First-principles data

| compound | case | method | remark | result |
|---|---|---|---|---|
| (001)-oriented polar orthorhombic Hf₀.₅Zr₀.₅O₂ (space group Pca2_1) between short-circuited (110)-oriented tungsten electrodes | 8 cation planes thick, ordered alloy, bcc W strained to fit the film, abrupt single-domain model, polarization counted from cubic fluorite, with 1/6 O removed for each outermost cation at its top interface, polarized toward the top interface | LDA on r2SCAN+rVV10 geometries | not checked against measurements; includes any change in the interface's reconstruction | energy of the oxygen-poor interface relative to the stoichiometric one (uncorrected, chemical potential set by O₂ at 0 K) 5.03 eV per O removed |
| amorphous Al2O3 with 7.2 OH per nm² | reaction Mo(CO)6 → Mo(CO)5* + CO at a full inhibitor layer of methanethiol (bound by MeSH + OH* → CH3S* + H2O; 4.5 per nm²), less one molecule per cell,, 1.11 nm² cell, gas at 10 Pa | transition-state theory on HSE06-D3(BJ)//r2SCAN+rVV10 | not checked against measurements; from a constrained structure, not a true saddle; one patch of a glass that a learned potential made; the slab has a lower form; with estimated vibrations | log10 of the net turnover frequency in s⁻¹ at 150 °C, neglecting competing reactions -20.4; log10 of the net turnover frequency in s⁻¹ at 250 °C, neglecting competing reactions -16.5; log10 of the net turnover frequency in s⁻¹ at 350 °C, neglecting competing reactions -13.9 |